Calculations on K$_{2}$LiAs (R3m) with WC (remark: doubtful) yield a directional harmonic mean hole mass ⟨1/m$_{h}$*⟩⁻¹ of 0.281 m_0. Calculations on KIF$_{6}$ (R-3) with r²SCAN yield a directional harmonic mean hole mass ⟨1/m$_{h}$*⟩⁻¹ of 4.179 m_0. Calculations on Rb$_{3}$K$_{2}$AgO$_{2}$Te (P-4m2) with r²SCAN (remark: doubtful) yield a directional harmonic mean hole mass ⟨1/m$_{h}$*⟩⁻¹ of 2.132 m_0. With TASK, we obtain for Ba$_{3}$SrH$_{4}$N$_{4}$ (Imm2) a directional harmonic mean hole mass ⟨1/m$_{h}$*⟩⁻¹ of 0.911 m_0.